- vacuum-separated HfO2 (101) slab containing 8 cation planes and constructed from the non-centrosymmetric orthorhombic structure (space group Pca2_1), polar axis: c, adsorbates: none: r²SCAN+rVV10 (remark: this method missed its lab check; it may have no barrier to the lower form; only metastable) cation layer 7–8 spacing change vs. bulk (layer 1 at the positive polar face) -11.8 %
- m-Hf0.5Zr0.5O2 (110) slab in vacuum (P21/c, 8 cation layers), alternating Hf and Zr planes, 1 H2O adsorbed per 38 Å² cell on each surface: r²SCAN+rVV10 (remark: not checked against measurements; sensitive to the arrangement of H) interlayer relaxation between cation layers 7 and 8 relative to the bulk (numbered from the surface with the higher vacuum level) -10.9 %
- vacuum-separated ZrO2 (011) slab containing 8 cation planes and constructed from the non-centrosymmetric orthorhombic structure (space group Pca2_1), polar axis c, with 1 × (O added as a peroxide) on each face per 38 Å² cell, faces named by its polarization as cut: r²SCAN+rVV10 (remark: not checked against measurements; the film left that phase as it relaxed, and what it became depends on the search) cation layer 7–8 spacing change vs. bulk (layer 1 at the positive polar face) -35.4 %